Simulation summary

Zn2CdSe2S (Cc) was studied in MS-B86bl, where its electron effective mass equals 0.12 electron masses.